DFT results

## hydroxylated α-Al2O3(0001), with 15.3 bridging OH per nm², reaction O-H* + CoCp(CO)2 → O-Co(CO)2* + CpH (first ligand exchange), 1.37 nm² cell
ωB97M-V//r²SCAN+rVV10 results
remark: r2SCAN+rVV10 missed its lab check on barriers; includes a rearrangement after desorption
overall barrier (largest rise from any state to a later one, desorption included): 3.00 eV

## HfF4 surface with (100) orientation, ligand transfer F* + SiHCl(CH3)2 → Cl* + SiHF(CH3)2, which hands Cl to a top Hf atom (originally bonded to 6 F), 1.52 nm^2 surface supercell
HSE06-D3(BJ)//r²SCAN+rVV10 results
remark: r2SCAN+rVV10 missed its lab check on barriers; a more strongly bound state lies off this path
overall barrier (largest rise from any state to a later one, desorption included): 0.84 eV

## InF3 surface with (01-12) orientation, ligand transfer F* + SiCl2(CH3)2 → Cl* + SiFCl(CH3)2, which hands Cl to a top In atom (originally bonded to 6 F), 1.17 nm^2 surface supercell
HSE06-D3(BJ)//r²SCAN+rVV10 results
remark: r2SCAN+rVV10 missed its lab check on barriers; a more strongly bound state lies off this path
overall barrier (largest rise from any state to a later one, desorption included): 0.43 eV

## C diffusion into the Al/Ru-terminated RuAl(110) surface, C areal density 1.3 nm⁻², initial state: most stable surface site, final state: most stable subsurface site no deeper than 2.15 Å
r²SCAN+rVV10 on rescaled rev-vdW-DF2 geometries results
remark: not checked against measurements; the slab may have a lower magnetic state
overall barrier (without zero-point energy): 1.37 eV

## inward diffusion of O at the Mo/Si-terminated tetragonal MoSi2(110) surface, oxygen at 1.9 atoms per nm², moving from its lowest energy minimum at depths up to 2.15 Å to its lowest at depths of 2.15 to 4.3 Å
rev-vdW-DF2 results
remark: not checked against measurements; a host atom moved far off its site
overall barrier (without zero-point energy): 2.45 eV
zero-point correction to the barrier: -0.01 eV
rate prefactor (300 °C): 4.3e+12 s⁻¹

## O migration toward the Si-terminated (011) face of PtSi from below, axis setting b < a < c, 1.3 O atoms nm⁻², from the most stable site in the 2.37–4.73 Å depth window to that in the 0–2.37 Å window
r²SCAN+rVV10 on rescaled rev-vdW-DF2 geometries results
remark: not checked against measurements
overall barrier (without zero-point energy): 0.82 eV

## hydroxylated monoclinic HfO2(-111) surface bearing 2.3 terminal OH and 2.3 bridging OH per nm², reaction O-TiCl3* + H2O → O-TiCl2(OH)* + HCl (co-reactant's ligand exchange; following O-H* + TiCl4 → O-TiCl3* + HCl; the grafted Ti is bonded to two O of the surface), slab area 1.31 nm² per cell
HSE06-D3(BJ)//r²SCAN+rVV10 results
remark: r2SCAN+rVV10 missed its lab check on barriers; a higher saddle may lie on the way; the barrier may be largely the molecule's release from another site; the path ends above the lowest product, and the step's own rise may be far lower; the products lie above the transition state; the saddle covers only part of the step
overall barrier (largest rise from any state to a later one, desorption included): 1.77 eV